crystal	symmetry	case	method	volume that one added F atom takes up [Å³]	change of the cell's net moment with one F atom added [μB]
HgCd2O3	R-3m	interstitial F	r2SCAN	4.0	0.00
ordered Mg$_{0.75}$Cd$_{0.25}$Te	P$\bar{4}$m2	F$_\text{i}$ center	r2SCAN+rVV10	-4.9	0.00